Calculated properties

beryllium telluride (BeTe) (P63mc), Sb dopant on a Te site by r2SCAN+rVV10, against HSE06's band edges => defect's acceptor level, above the valence-band top 0.57 eV, defect's deepest level, from the nearer band edge 0.57 eV, peak energy of the acceptor's emission 2.06 eV, defect's classical barrier to capture 4.28 eV